{"formula": "Hf(cyclo[CCHCHCHCH])CpCl adsorbed on Hf/N-terminated HfN(100)", "xc": "rev-vdW-DF2", "Hf–Cl bond length in the adsorbate [Å]": 2.50}